First-principles data

gaseous Ta(SiMe3)F4⁺, doublet, rearranged, cation of: tetrafluoro(trimethylsilyl)tantalum by ωB97X-D3(BJ) -> stockholder (Hirshfeld) charge on Ta 1.03 e, least positive Hirshfeld charge at a single F center -0.17 e, Hirshfeld charge of the most positive fluorine atom -0.10 e, Hirshfeld spin density on Ta 0.90, minimum F atomic spin population (Hirshfeld) 0.01, maximum Hirshfeld atomic spin population for F 0.03
parallel-stacked heterobilayer of SnSe2 on HfSe2 switched from AbC AbC to AbC BcA by interlayer sliding, stacking written from the bottom layer up, anion sites capitalized, lattice mismatch fully accommodated by strain by r²SCAN+rVV10 (remark: not checked against measurements) -> lattice constant 3.781 Å, equibiaxial strain in the HfSe2 layer 0.87 %, equibiaxial strain in the SnSe2 layer -0.91 %, change in the potential step ΔV = V(vacuum above) − V(vacuum below) -42.6 mV, switchable out-of-plane polarization P_2D (half the absolute change in dipole per area) 0.188 pC/m, interlayer binding energy (in AbC AbC stacking) 16.77 meV/Å²
β-Si3N4, interstitial silver atom (Ag_i), total magnetization (μB): 1 for q = 0, 0 for q = -1 by r²SCAN -> configuration coordinate displacement ΔQ for the 0/-1 transition 1.63 amu^½ Å, largest single-atom relaxation between charge states 0 and -1 0.19 Å
adsorbate-free Cu (111) facet, Br atom (bonded to 3 Cu of the surface; one of 2 alike) of reacted Br2 (split into 2 × Br (on Cu)), θ = 1.14 nm⁻² by r²SCAN+rVV10 (remark: other products may be lower) -> smallest r(Br–Cu) to a substrate atom 2.48 Å, longest Br–Cu(surf) bond length 2.52 Å, Δz above the uppermost heavy atom of the adsorbate-free surface 2.0 Å
adsorbate-free Rh (111) facet, O atom (bonded to H and C, and to Rh of the surface; donating an H bond to O) of intact adsorbed hexafluoroacetylacetone (enol), θ = 1.01 nm⁻² by RPBE ΔSCF on r²SCAN+rVV10 geometries (remark: its lab check passed, but had no case like this) -> O 1s binding energy (referenced to the Fermi level, calibrated to one measured line) 532.29 eV
[Ru(C4H3O4)(OH)(H2O)4]+ in aqueous media, octahedral, doublet, ligand bound by 1 carboxyl O, protonated at carboxyl O; ligand, in any protonation state: maleate by ωB97M-V/SMD//B3LYP-D4 with no outer waters -> energy of the highest occupied molecular orbital -9.225 eV, E(LUMO) (may correspond to a diffuse state) -0.600 eV, continuum solvation energy -368.6 kJ mol⁻¹, magnitude of the dipole moment with the center of mass as origin 14.10 D
Si(100)-(2×1):Cl with one Cl on each dimer atom, etch step (*Ge)2(*GeCl)SiCl + Cl(g) → (*Ge)2SiCl2 + *GeCl• (Cl• breaking the Si-Ge dimer bond, from the Si side; Ge in place of three of the site's Si neighbours), 1.18 nm^2 surface supercell by RPBE//r²SCAN+rVV10 (remark: r2SCAN+rVV10 missed its lab check on barriers; a structure isn't fully relaxed; its electronic state is in doubt; other bonds change too; semilocal DFT tends to lower or remove radicals' barriers; the etchant has already bound at the start; the saddle may be that of another motion) -> barrier height above an intermediate 0.25 eV
amorphous TiO2 with 4.1 OH per nm², reaction O-H* + MoCl5 → O-MoCl4* + HCl at a full inhibitor layer of trimethoxy(propyl)silane (bound by Si(nPr)(OMe)3 + H* → SiC5H13O2* + CH4O; 2.0 per nm²), less one molecule per cell,, 1.46 nm² cell, gas at 10 Pa by transition-state theory on rev-vdW-DF2//r²SCAN+rVV10 (remark: not checked against measurements; one patch of a glass that a learned potential made; with estimated vibrations) -> log10 of the site-normalized net reaction rate in s⁻¹ at 250 °C, with competing channels neglected 1.4, log10 of the site-normalized net reaction rate in s⁻¹ at 400 °C, with competing channels neglected 0.9, log10 of the site-normalized net reaction rate in s⁻¹ at 550 °C, with competing channels neglected 0.6
aqueous Ge–H oxidation of germanium, modeled as a GeH2(GeH3)-H cluster, with peracetic acid as the oxidant, 3 additional explicit water molecules, 1 M etchant, single-step oxidation by ωB97M-V/SMD//B3LYP-D4 (remark: this method missed its lab check) -> electronic complexation energy (reactant complex minus separated reactants) -27.2 kJ mol⁻¹, electronic energy change from the isolated reactants to the product complex -401.0 kJ mol⁻¹
pair of neutral P and Kr atoms in vacuum, lowest state found, E(AB) − E(A) − E(B) by scalar-relativistic ωB97M-V (remark: not checked against measurements) -> interatomic potential at 0.5 Å 1106.3 eV, interatomic potential at 0.6 Å 621.8 eV, interatomic potential at 0.7 Å 375.9 eV, interatomic potential at 0.8 Å 244.3 eV, interatomic potential at 0.9 Å 165.8 eV, interatomic potential at 1 Å 113.5 eV
zinc-blende InSb (space group F-43m), Ti on In's site by r²SCAN+rVV10 -> no. of unpaired e⁻ (charge +1) 0.0, no. of unpaired e⁻ (charge 0) 1, Ti local moment for q = 0 (PAW sphere) 0.95 μ_B
zinc-blende Si0.5Ge0.5, vacancy on the silicon sublattice (VSi), ordered-alloy cell, N↑ − N↓ equivalent to 2 μB with defect charge -2 and 1 μB with defect charge -3 by HSE (remark: the spin is unsure; such barriers missed their lab check, and real ones can be far lower) -> height of the crossing point above the initial-state minimum in the configuration coordinate diagram, electron capture at q = -2 0.02 eV, Marcus activation energy for electron capture by the defect in charge state -2 0.02 eV, ΔEb for h⁺ capture (Marcus), initial charge state -3 1.65 eV
wurtzite GaN (space group P63mc), interstitial nickel atom (Ni_i), total magnetization (μB): 1 for q = +1, 0 for q = 0 by HSE (remark: such values missed their lab check) -> full width at half maximum of the emission band at 0 K for hole capture at charge 0 0.35 eV
ferroelectric LiTaO3 (space group R3c), ruthenium dopant on a lithium site (RuLi) by r²SCAN -> shortest Ru–O separation, defect charge -1 2.09 Å, Ru off-site displacement, q = -1 0.41 Å
regular Si–Si bond near the Si(001)/Si4O5N2 interface, 1.0 Å into the Si from interface 1, total charge 0, reaction: Si-Si + H2O → Si-OH + H-Si by HISS (remark: one path at one site in one model; not checked against measurements) -> energy of the reaction-path starting point relative to the neutral site and H2O at infinite separation -0.25 eV, energy of the transition state with respect to the neutral site plus free H2O 2.07 eV, ΔEFS vs. neutral site + H2O(g) 0.00 eV
H-covered Si(110), neutral Sn atom on Si's site, 1.25 nm² cell by HSE06-D3(BJ)//r²SCAN+rVV10 (remark: its k-points omit Γ, so the gap may be too wide) -> calculated gap of the thin slab with its surface states (with Sn in the third atomic layer) 1.88 eV, highest occupied level of the slab (with Sn in the third atomic layer, relative to vacuum) -5.23 eV, lowest unoccupied level of the slab (with Sn in the third atomic layer, relative to vacuum) -3.35 eV, calculated gap of the thin slab with its surface states (with Sn in the fourth atomic layer) 1.89 eV, highest occupied level of the slab (with Sn in the fourth atomic layer, relative to vacuum) -5.22 eV, lowest unoccupied level of the slab (with Sn in the fourth atomic layer, relative to vacuum) -3.33 eV
180-degree domain wall lying in (100) in ferroelectric Pca21 ZrO2, ε_biaxial = -3% in the plane perpendicular to the polar axis, tetragonal pattern preserved, polar layers in register by GGA-PBEsol (remark: not checked against measurements) -> domain wall formation energy (DWE) 235.1 mJ/m², barrier for the whole wall to move one step, with oxygen staying in its cation tetrahedron 49.7 mJ/m², ΔP across the wall (O staying in its cation tetrahedron) 128.9 μC cm⁻²
polar orthorhombic (Pca21) HfO2 with Ca on 3.12% of the cation sites and compensating vacancies on 1.56% of the O sites, (001) film at -3% biaxial strain, one quasi-random Hf31CaO63 cell, single domain, axis 1 the long one and 3 along the polarization as counted from fluorite by r²SCAN+rVV10 (remark: not checked against measurements) -> e31 -0.47 C m⁻², e32 -1.65 C m⁻², e15 0.06 C m⁻², e24 0.78 C m⁻²
vapor-phase elimination of atomic Br from NFBr2 to give NFBr by B2GP-PLYP-D3(BJ)//ωB97X-D3(BJ) (remark: not checked against measurements) -> dissociation energy at 0 K 1.09 eV
a-HfO2 with an OH site density of 6.7 sites/nm², reaction Hf(NEtMe)4 → HfC12H32N4(H)* (in which the surface's O-H bond parts, with what it took from the surface in brackets; Hf(NEtMe)4 = tetrakis(ethylmethylamido)hafnium) at a full inhibitor layer of butylphosphonic acid (bound by BuPO3H2 + OH* → PC4H10O3* + H2O; 3.3 per nm²), simulation cell cross-section 1.19 nm² by r²SCAN+rVV10 (remark: not checked against measurements; an unconfirmed saddle; one patch of a glass that a learned potential made) -> transition-state energy relative to the separated reactants 0.77 eV, energy barrier with respect to the adsorbed state 1.57 eV, shift of the transition-state energy by the inhibitor, inhibited less uninhibited surface, each at its best site 2.39 eV
gaseous WF5(OSiMe3), name: pentafluoro(trimethylsiloxo)tungsten by ωB97M-V without VV10//ωB97X-D3(BJ) (remark: not checked against measurements) -> rotationally averaged electronic polarisability in the static limit 16.8 Å3
amorphous InGaZnO4 cooled from the melt at 270 K/ps, In atom (bonded to 5 O; 3.55 Å from the defect) at an O vacancy holding two H (charge +2; as one H on metal and a hydroxyl; the missing O was bonded to 1 In, 1 Ga and 2 Zn; nearest metals Ga at 1.8 Å, In at 2.1 Å, Zn at 2.4 Å, Zn at 2.5 Å and In at 3.5 Å) by HSE06 on r²SCAN geometries (remark: such values missed their lab check, which had only other elements; a learned potential made the glass) -> quadrupole coupling constant C_Q of ¹¹⁵In 133 MHz
polar orthorhombic (Pca21) Hf0.5Zr0.5O2 with Ga on 12.5% of the cation sites and compensating vacancies on 3.12% of the O sites, (111) film at 0% biaxial strain, one quasi-random Hf14Zr14Ga4O62 cell by LDA (remark: not checked against measurements) -> average clamped static dielectric constant 24.9, through-thickness static dielectric constant at fixed strain 27.8, mean high-frequency relative permittivity 5.16, ε11^S (static, a = long axis) 20.2, clamped static relative permittivity along b 24.8, εc at fixed strain (static, polar axis) 29.7
bare TiN(100), surface Ti atom (bonded to 5 N, and to Xe of the adsorbate; 0.1 Å below the adsorbate-free surface's top heavy atom) beside reacted XeF2 (split into Xe (on Ti) and 2 × F (on Ti)), coverage 0.86 per nm² by RPBE ΔSCF on r²SCAN+rVV10 geometries (remark: its lab check passed, but had no case like this; its calibration, in a metal, may not carry over; other products may be lower) -> Ti 2p3/2 binding energy (referenced to the Fermi level, calibrated to one measured line) 454.81 eV